Calculated properties

Calculations on Br$_2$Mg (I-42d) (on the lattice of MgCl2) with r2SCAN (remark: doubtful: it relaxed to a cell whose proportions differ from the given one's by over 8%) yield a lowest zone-center optical phonon frequency (negative if imaginary) of 61.11 1/cm, a relative permittivity ε$_r$ (electronic contribution, averaged over directions) of 2.999, a n$_{avg}$ (long-wavelength limit, mean over directions) of 1.732 and a birefringence (n$_e$ − n$_o$) of -0.001.

With MACE-MPA-0 (machine-learned potential), we obtain for Mg$_3$Se$_5$Sn$_2$ (R-3m) a lowest zone-center optical phonon frequency (negative if imaginary) of 42.67 1/cm.

Calculations on BaMgPd2Zn2 (P-3m1) (-0.5% biaxial strain in the (11-20) plane) with r2SCAN yield a lowest zone-center optical phonon frequency (negative if imaginary) of 60.27 1/cm.

Calculations on Hg$_4$S$_2$SeTe (R3m) with LDA yield a lowest zone-center optical phonon frequency (negative if imaginary) of 15.64 1/cm.

Calculations on MgS$_2$Se$_3$Zn$_4$ (R3m) with r2SCAN yield a lowest zone-center optical phonon frequency (negative if imaginary) of 37.38 1/cm.

Calculations on Cl$_3$FRb$_2$V (Immm) (+2.4% uniaxial strain along [001], other dimensions held) with HSE06 (remark: not the ground state) yield a lowest zone-center optical phonon frequency (negative if imaginary) of 47.44 1/cm.

With SevenNet-0 (machine-learned potential), we obtain for CoNiPt$_2$Si$_2$ (R3m) (+0.75% biaxial strain in the (0001) plane) (remark: doubtful: it relaxed to a cell whose proportions differ from the given one's by over 8%) a lowest zone-center optical phonon frequency (negative if imaginary) of 67.51 1/cm.

Calculations on CuHf$_2$Rh (P4/mmm) with PBEsol yield a lowest zone-center optical phonon frequency (negative if imaginary) of 81.12 1/cm.